DFT (r2SCAN) gives a pair made of a niobium dopant on a tungsten site and a phosphorus dopant on a selenium site in 2H-tungsten diselenide (2H polytype, at the measured lattice, charge 0, atom: Se with 2 W at 2.53 Å, 1 Nb at 2.59 Å and 1 P at 3.21 Å, 2.6 Å from the defect) a ground-state q<sub>Bader</sub>(Se) of -0.60 e.